First-principles data

Formula  System  Theory  Remark  Result
OH-terminated amorphous SiO<sub>2</sub> (4.1 OH nm⁻²)  reaction [C8H17O3P]H* + Ru(EtCp)2 → [C8H17O3P]Ru(EtCp)* + EtCpH (Ru(EtCp)2 = bis(ethylcyclopentadienyl)ruthenium) at a full inhibitor layer of octylphosphonic acid (bound by OctPO3H2 + OH* → PC8H18O3* + H2O; 4.1 per nm²), less one molecule per cell,, A = 1.45 nm², P = 10 Pa  transition-state theory on ωB97M-V//r²SCAN+rVV10  not checked against measurements; one patch of a glass that a learned potential made; the reference layer relaxed to a lower form; the separated products may be too high; the slab has a lower form; with estimated vibrations  E<sub>A</sub> (Arrhenius) for volatile product desorption at 250 °C 1.59 eV; log10(k<sub>des</sub>/s⁻¹) of the gaseous product at 250 °C 5.2
OH-terminated amorphous InGaZnO<sub>4</sub> (6.9 OH nm⁻²)  reaction O-H* + Hf(NEtMe)4 → O-Hf(NEtMe)3* + HNEtMe (Hf(NEtMe)4 = tetrakis(ethylmethylamido)hafnium), A = 2.33 nm², P = 10 Pa  transition-state theory on r²SCAN+rVV10  not checked against measurements; one patch of a glass that a learned potential made; other bonds change too; the slab has a lower form  E<sub>A</sub> (Arrhenius) for volatile product desorption at 250 °C 0.94 eV; base-10 logarithm of the Arrhenius A factor for release of the gaseous product from the surface, in s⁻¹, at 250 °C 18.2; log10(k<sub>des</sub>/s⁻¹) of the gaseous product at 250 °C 9.2
bare TiSi<sub>2</sub>(001) in the C54 phase  reaction C4H10O3P* + H2O → BuPO3H2 + OH* at a full inhibitor layer of butylphosphonic acid (bound by BuPO3H2 → PC4H10O3* + H*; 3.8 per nm²), A = 1.57 nm², P = 10 Pa  transition-state theory on optB88-vdW//r²SCAN+rVV10  r2SCAN+rVV10 missed its lab check on layers' densities and losses; the slab has a lower form  E<sub>A</sub> (Arrhenius) for volatile product desorption at 250 °C 2.92 eV; log10(k<sub>des</sub>/s⁻¹) of the gaseous product at 250 °C -7.3
amorphous Ta2O5 with 4.7 OH per nm², carrying the product of O-H* + Ru(acac)3 → O-Ru(acac)2* + Hacac  reaction Ru(acac)2* + H2 → RuH(acac)* + Hacac, A = 1.27 nm², P = 10 Pa  transition-state theory on r²SCAN+rVV10  not checked against measurements; one patch of a glass that a learned potential made; the slab has a lower form  E<sub>A</sub> (Arrhenius) for volatile product desorption at 250 °C 0.58 eV; base-10 logarithm of the Arrhenius A factor for release of the gaseous product from the surface, in s⁻¹, at 250 °C 18.6; log10(k<sub>des</sub>/s⁻¹) of the gaseous product at 250 °C 13.0
bare Cu(111)  reaction C2H5S2* → C2H4S + SH* at a full inhibitor layer of 1,2-ethanedithiol (bound by ethanedithiol → C2H5S2* + ½ H2; 6.1 per nm²), 1.48 nm² cell  transition-state theory on optB88-vdW//r²SCAN+rVV10  r2SCAN+rVV10 missed its lab check on layers' densities and losses; with estimated vibrations  E<sub>A</sub> (Arrhenius) for volatile product desorption at 250 °C 0.54 eV; log10(k<sub>des</sub>/s⁻¹) of the gaseous product at 250 °C 11.9
bare Co(0001)  reaction C6H9* + H2 → hexyne + H* at a full inhibitor layer of 3-hexyne (bound by hexyne → C6H9* + ½ H2; 3.4 per nm²), 1.47 nm² cell, gas at 10 Pa  transition-state theory on r²SCAN+rVV10  this method missed its lab check on layers' densities and losses  E<sub>A</sub> (Arrhenius) for volatile product desorption at 250 °C 1.81 eV; base-10 logarithm of the Arrhenius A factor for release of the gaseous product from the surface, in s⁻¹, at 250 °C 20.2; log10(k<sub>des</sub>/s⁻¹) of the gaseous product at 250 °C 2.7
amorphous Si<sub>3</sub>N<sub>4</sub> surface with 4.3 NH<sub>2</sub> nm⁻² and 4.3 NH nm⁻²  reaction N-H* + Ir(acac)3 → N-Ir(acac)2* + Hacac (Ir(acac)3 = tris(acetylacetonato)iridium), A = 2.33 nm², P = 10 Pa  transition-state theory on ωB97M-V//r²SCAN+rVV10  not checked against measurements; its edge-sharing tetrahedra may be unusually reactive; one patch of a glass that a learned potential made; the slab has a lower form  E<sub>A</sub> (Arrhenius) for volatile product desorption at 250 °C 1.36 eV; log10(k<sub>des</sub>/s⁻¹) of the gaseous product at 250 °C 6.9
OH-terminated amorphous HfO<sub>2</sub> (6.7 OH nm⁻²)  reaction [C6H6N]* + GaCl3 → Cl* + [C6H6N]GaCl2 at a full inhibitor layer of aniline (bound by aniline + OH* → C6H6N* + H2O; 4.2 per nm²), A = 1.19 nm², P = 10 Pa  transition-state theory on r²SCAN+rVV10  not checked against measurements; in the adsorbed product the ligand only bridges to the surface; one patch of a glass that a learned potential made; with estimated vibrations  E<sub>A</sub> (Arrhenius) for volatile product desorption at 250 °C 1.07 eV; base-10 logarithm of the Arrhenius A factor for release of the gaseous product from the surface, in s⁻¹, at 250 °C 19.7; log10(k<sub>des</sub>/s⁻¹) of the gaseous product at 250 °C 9.4